DFT results

We ran r2SCAN on In3RuSc3Si2 in P-62m and found that its optical reflectivity R at 450 nm is 51 %, its optical reflectivity R at 550 nm is 51 %, its optical reflectivity R at 633 nm is 46 % and its optical reflectivity R at 650 nm is 46 %.